Crystal	System	Functional	Remark	Result
the reactant complex of the gas-phase abstraction MoO2Br2 + CH3 → MoO2Br + CH3Br	doublet	ωB97X-D3(BJ)	-	distance between the Mo and Br atoms whose bond is broken in the reaction 2.40 Å; Mayer bond order of the Mo–Br bond broken in the reaction 1.02; separation of the carbon and bromine atoms between which the reaction forms a bond 3.38 Å; C-Br Mayer bond order (bond formed by the reaction) 0.00
transition state for gas-phase ligand exchange between MoO2Br2 and SiH2I2 to give MoO2BrI and SiH2BrI	singlet pathway	ωB97X-D3(BJ)	-	r_Mo–Br (breaking bond) 2.67 Å; Mayer bond index of the breaking Mo···Br bond 0.58; r_Si–I (breaking bond) 2.71 Å; Mayer bond index of the breaking Si···I bond 0.63; Mo-I distance (forming bond) 2.74 Å; Mayer bond order of the developing molybdenum–iodine bond 0.78
post-reactive complex for MoO2Br2 + Si(NH2)3 → MoO2Br + SiBr(NH2)3 (gas phase)	doublet; second reactant: a molecular model of a K centre, which is a threefold Si with an unpaired electron; surface modeled: silicon nitride	ωB97X-D3(BJ)	-	distance between the Mo and Br atoms whose bond is broken in the reaction 5.18 Å; Mayer bond order of the Mo–Br bond broken in the reaction 0.00; separation of the silicon and bromine atoms between which the reaction forms a bond 2.21 Å; Si-Br Mayer bond order (bond formed by the reaction) 1.17
gas-phase reaction MoO2Br2 + Si(CH3)(OSiH3)3 → MoO2(CH3)Br + SiBr(OSiH3)3	second reactant: a molecular model of a methyl; surface modeled: a low-k organosilicate	ωB97X-D3(BJ)	-	bond length r(Mo–Br) (reactant 1, reacting bond) 2.38 Å; Mayer bond order (MBO) of the reactive Mo–Br bond in the first reactant 1.03; Hirshfeld partial charge on the Mo atom of the first reactant 0.83 e; length of the reacting Si–C bond in the second reactant 1.84 Å; Mayer bond order in reactant 2 of the Si–C bond involved in the reaction 1.22; reaction-site Si charge in the second reactant from Hirshfeld population analysis 0.57 e
transition state for gas-phase ligand exchange between MoO2Br2 and BCl3 to give MoO2BrCl and BBrCl2	singlet pathway, elementary step 2 of 2	ωB97X-D3(BJ)	-	distance between the Mo and Br atoms whose bond is broken in the reaction 2.86 Å; Mayer bond order of the Mo–Br bond broken in the reaction 0.40; distance between the B and Cl atoms whose bond is broken in the reaction 2.31 Å; Mayer bond order of the B–Cl bond broken in the reaction 0.42; separation of the molybdenum and chlorine atoms between which the reaction forms a bond 2.36 Å; Mo-Cl Mayer bond order (bond formed by the reaction) 0.78
the transition state of the gas-phase reaction MoO2Br2 + HOSiH2OSiH2OH → MoO2(OSiH2OSiH2OH)Br + HBr	singlet path; second reactant: a molecular model of a pair of neighbouring silanols; surface modeled: silica	ωB97X-D3(BJ)	another of the model's groups binds in the highest saddle, which may lie too low	r_Mo–Br (breaking bond) 2.90 Å; Mayer bond index of the breaking Mo···Br bond 0.48; r_H–O (breaking bond) 1.38 Å; Mayer bond index of the breaking H···O bond 0.22; Mo-O distance (forming bond) 2.01 Å; Mayer bond order of the developing molybdenum–oxygen bond 0.60
pre-reaction complex of the gas-phase reaction MoO2Br2 + SiF(OSiH3)3 → MoO2BrF + SiBr(OSiH3)3	singlet; second reactant: a molecular model of a fluoride; surface modeled: silica	ωB97X-D3(BJ)	-	distance between the Mo and Br atoms whose bond is broken in the reaction 2.39 Å; Mayer bond order of the Mo–Br bond broken in the reaction 1.06; distance between the Si and F atoms whose bond is broken in the reaction 1.61 Å; Mayer bond order of the Si–F bond broken in the reaction 1.03; separation of the molybdenum and fluorine atoms between which the reaction forms a bond 2.81 Å; Mo-F Mayer bond order (bond formed by the reaction) 0.09
intermediate in the gas-phase ligand-exchange reaction MoO2Br2 + AlCl3 → MoO2BrCl + AlBrCl2	singlet, both breaking and forming bonds present	ωB97X-D3(BJ)	-	distance between the Mo and Br atoms whose bond is broken in the reaction 2.62 Å; Mayer bond order of the Mo–Br bond broken in the reaction 0.65; distance between the Al and Cl atoms whose bond is broken in the reaction 2.21 Å; Mayer bond order of the Al–Cl bond broken in the reaction 0.75; separation of the molybdenum and chlorine atoms between which the reaction forms a bond 2.57 Å; Mo-Cl Mayer bond order (bond formed by the reaction) 0.54